Simulation summary

crystal  symmetry  case  method  energy in RPBE above the mixture of its competing phases [meV per atom]
Ca<sub>6</sub>PtGa<sub>2</sub>  No. 189  compare: mixture  RPBE against the same mixture relaxed again  37
Mn<sub>3</sub>AlC  No. 221  compare: mixture  RPBE against the same mixture relaxed again  -26
La<sub>6</sub>AgSb<sub>5</sub>  No. 12  compare: mixture  RPBE against the same mixture relaxed again  28
KLiPt<sub>4</sub>Al<sub>8</sub>  No. 166  compare: mixture  RPBE against the same mixture relaxed again  46
TaW2Pd  P4/nmm  compare: mixture  RPBE against the same mixture relaxed again  27
Mo<sub>3</sub>Pd<sub>25</sub>In<sub>4</sub>  No. 225  compare: mixture  RPBE against the same mixture relaxed again  41
Ti4Fe5Sb4  P-43m  compare: mixture  RPBE against the same mixture relaxed again  -26
K2BeSiS4  P2/c  compare: mixture  RPBE against the same mixture relaxed again  -5
Na<sub>2</sub>As<sub>7</sub>Te<sub>12</sub>  No. 12  compare: mixture  RPBE against the same mixture relaxed again  92
TaAu2  I4/mmm  compare: mixture  RPBE against the same mixture relaxed again  10
La<sub>2</sub>N<sub>3</sub>H<sub>3</sub>  No. 12  compare: mixture  RPBE against the same mixture relaxed again  -30
RaIrAl<sub>4</sub>  No. 51  compare: mixture  RPBE against the same mixture  45
FeCoAs  No. 216  compare: mixture  RPBE against the same mixture relaxed again  61
Y<sub>2</sub>Hf<sub>3</sub>Te<sub>2</sub>  No. 139  compare: mixture  RPBE against the same mixture relaxed again  69
Zr<sub>9</sub>N<sub>11</sub>  No. 10  compare: mixture  RPBE against the same mixture relaxed again  72
ScFeP  Pnma  compare: mixture  RPBE against the same mixture relaxed again  -5
AlCr<sub>2</sub>N<sub>3</sub>  No. 164  compare: mixture  RPBE against the same mixture  71
NiPd3Be4  P4/mmm  compare: mixture  RPBE against the same mixture relaxed again  11
TaFe<sub>3</sub>  No. 194  compare: mixture  RPBE against the same mixture relaxed again  164
Sc<sub>2</sub>HfIr  No. 63  compare: mixture  RPBE against the same mixture relaxed again  88
PbGe<sub>24</sub>Si<sub>11</sub>O<sub>72</sub>  No. 3  compare: mixture  RPBE against the same mixture relaxed again  -36
ScHf3P4  Pm-3m  compare: mixture  RPBE against the same mixture relaxed again  38
Li<sub>9</sub>Co<sub>8</sub>Al<sub>19</sub>  No. 162  compare: mixture  RPBE against the same mixture relaxed again  31
TlScO<sub>3</sub>  No. 73  compare: mixture  RPBE against the same mixture relaxed again  61
TiNb<sub>7</sub>N<sub>12</sub>  No. 6  compare: mixture  RPBE against the same mixture relaxed again  134
Sr<sub>3</sub>Y<sub>8</sub>CuF<sub>32</sub>  No. 8  compare: mixture  RPBE against the same mixture relaxed again  25
Ga<sub>2</sub>AlSe<sub>3</sub>  No. 162  compare: mixture  RPBE against the same mixture relaxed again  11
B20 CoSi  P213  compare: mixture  RPBE against the same mixture relaxed again  -128
W<sub>2</sub>MoAu<sub>2</sub>Si<sub>5</sub>  No. 59  compare: mixture  RPBE against the same mixture relaxed again  38
Sn<sub>16</sub>OTe<sub>15</sub>  No. 229  compare: mixture  RPBE against the same mixture relaxed again  70
MnIrSi2  Fm-3m  compare: mixture  RPBE against the same mixture relaxed again  98
BeAl<sub>2</sub>SiO<sub>6</sub>  No. 33  compare: mixture  RPBE against the same mixture relaxed again  78